When a Bi dopant on a Te site (Bi_Te) (site 2 of 4) in trigonal HfTiSe₂Te₂ in P3m1 (1 in every 12 substituted) is calculated with vdW-DF3-opt2, the density of states within about 0.4 eV of the Fermi level is 0.414 states/eV per atom.
When the (110) surface of CoPt2Ni in P4/mmm (7.5 Å film) is calculated with PBEsol, the work function is 5.33 eV.
We ran HSE06 on the (10-10) surface of Sr2Au3Al6 in P-62m (6.9 Å film) (remark: doubtful) and found that its density of states within about 0.2 eV of the Fermi level is 0.482 states/eV per atom.
We ran r²SCAN on TiNb4C4 in I4/m and found that its formation energy is -0.79 eV/atom.
We ran LDA on monoclinic SnPb₅S₃Te₂Se in Cm (remark: doubtful: it includes the strain energy of another functional's geometry) and found that its energy of mixing from SnPb5S3Te3 and SnPb5S3Se3 in the Cm structure is -6.871 meV/atom.
When a Ge dopant on a Ta site (Ge_Ta) in M-yttrium tantalate in C2/c (1 in every 4 substituted) is calculated with optPBE-vdW (remark: doubtful: it includes the strain energy of another functional's geometry), the substitution energy is 6.56 eV.
When a Zn dopant on a Cu site (Zn_Cu) in stannite Cu₂HgGeS₄ (1 in every 8 substituted) is calculated with HSE06, the computed widest gap near the Fermi level is 0.932 eV and the computed gap between filled and empty levels is 0.000 eV. Measurements on undoped Cu2HgGeS4 (high-temperature orthorhombic, Pmn21) find a band gap of 1.6 eV.
When a neutral Zr interstitial (Zrᵢ) in tetragonal HfZr₂TiO₈ in P4̄2m (24-atom supercell) is calculated with sX-LDA, the computed widest gap near the Fermi level is 3.221 eV and the computed gap between filled and empty levels is 0.855 eV.
We ran PBEsol on monoclinic CrTi₂Te₄ (110) in C2/m (10.8 Å slab) and found that its surface energy is 0.71 J/m2.
When orthorhombic NbNiSi (100) in Pnma (9.3 Å slab) is calculated with BEEF-vdW (remark: doubtful: it includes the strain energy of another functional's geometry), the surface energy is 2.97 J/m2.
We ran PET-OMat-S (machine-learned potential) on an Al dopant on a Ni site (Al_Ni) in hexagonal trinickel silicide in P6₃/mmc (1 in every 18 substituted) and found that its substitution energy is -0.52 eV.
We ran HSE06 on tetragonal Pt₄Zn₃Ga (100) in I4/mmm (10.0 Å slab) and found that its density of states within about 0.2 eV of the Fermi level is 0.299 states/eV per atom.
We ran PBEsol on a P dopant on an As site (P_As) in rhombohedral Sn₂AsTe in R3m (1 in every 7 substituted) and found that its substitution energy is 0.09 eV.
When neutral Hf on the Nb site (Hf_Nb) in monoclinic TiHf₂NbC₄ in P2/m (32-atom supercell, elemental reference states) is calculated with r2SCAN+SOC (remark: doubtful: it includes the strain energy of another functional's geometry), the formation energy is -0.65 eV.
When tetragonal V₃Te₂ in I4/mmm is calculated with rVV10, the density of states within about 0.4 eV of the Fermi level is 0.756 states/eV per atom.
We ran WC on orthorhombic Ti₆O in Cmmm and found that its density of states within about 0.2 eV of the Fermi level is 0.792 states/eV per atom.
We ran PBEsol on a neutral Sb-site vacancy (V_Sb) (site 1 of 3) in monoclinic Sc₆Sb₅Se in C2/m (36-atom supercell, elemental reference states) and found that its formation energy is 3.04 eV.
We ran r²SCAN on a (010) film of InPd4Sb3 (about 11 Å thick (on the ordered crystal's own axes), with As for the outermost Sb) and found that its density of states within about 0.2 eV of the Fermi level is 0.535 states/eV per atom.
When Tl substituting for Cd in CdZnSi2As4 in I-4 (1 in 5) is calculated with HSE06 (remark: doubtful: it includes the strain energy of another functional's geometry), the substitution energy is 1.84 eV.
We ran PET-MAD-S 1.6 (machine-learned potential) on the (001) surface of Nb4InTe4Se4 in F-43m (16.5 Å film) and found that its surface energy is 0.17 J/m2.
When an Au dopant on a Ti site (Au_Ti) in Ti₂ZnN MAX phase (6.25% Au substitution) is calculated with HSE06, the density of states within about 0.4 eV of the Fermi level is 0.350 states/eV per atom.
When a neutral Mg interstitial in MgCd2SnO4 in Amm2 (32-atom cell) is calculated with LDA (remark: doubtful: a label or description may not fit the structure that was computed), the computed widest gap near the Fermi level is 0.504 eV.
When a Ru dopant on a Fe site (Ru_Fe) in cubic Co₂FeAl in Fm3̄m (1 in every 8 substituted) is calculated with PBEsol+DMFT, the largest lasting moment of a d shell in the paramagnet is 2.573 μB and the largest instantaneous moment of a d shell is 2.785 μB.
When a (101̄0) thin film of Hf₆Sb₂As (~13 Å thick, indexed on the ordered crystal's axes, outermost Hf replaced by Zr) is calculated with HSE06, the work function is 3.94 eV.
When Zn substituting for Ag (site 2 of 2) in 4H-Ag in P63/mmc (1 in 36) is calculated with PBEsol (remark: doubtful), the substitution energy is -0.29 eV.
When orthorhombic CsRbPtBi₂ in Cmcm is calculated with r²SCAN, the volume is 39.6 Å³/atom.
When Ti3Ir2Zn3 in P-62m is calculated with rev-vdW-DF2, the density of states within about 0.2 eV of the Fermi level is 0.600 states/eV per atom.
When tetragonal Mg₄Sc₃Ag (110) in P4/mmm (9.8 Å slab) is calculated with LDA, the work function is 3.26 eV.
We ran HSE06+D3(BJ) on neutral O in an interstitial position (Oᵢ) in orthorhombic TiBr₂I in Amm2 (32-atom supercell) (remark: doubtful) and found that its computed widest gap near the Fermi level is 1.189 eV.
We ran r²SCAN on tetragonal Mg₄Rh₅Ge (110) in P4/mmm (6.5 Å slab) and found that its mean distance to the nearest neighbour is 2.592 Å, its distance between the film's outermost nuclei is 4.478 Å and its shortest distance between two atoms is 2.437 Å.
We ran HSE06 on trigonal GaAl₃As₄ in P3m1 and found that its computed widest gap near the Fermi level is 1.971 eV and its computed gap between filled and empty levels is 1.971 eV. When Ga0.25Al0.75As (alloy, F-43m) is measured, the band gap is 2.0 eV (300 K, indirect, Schottky barrier photoresponse).
We ran r²SCAN on a neutral Bi interstitial (Biᵢ) in trigonal BaMgBiH in P3m1 (32-atom supercell) and found that its largest shift of a host atom is 1.703 Å.